First-principles data

Q: What does HSE03+SOC give for Ru2In3Pb in Pmna?
A: The theoretical E_g is 0.00 eV.